| Formula | Symmetry | Theory | Remark | Result |
|---|---|---|---|---|
| NaHgSbS4 | I-4 | HSE06 | without LO-TO splitting | top optical phonon 384 cm⁻¹ |
| RhAlBr₆ | No. 5 | mBEEF | - | calculated smallest direct gap 2.348 eV |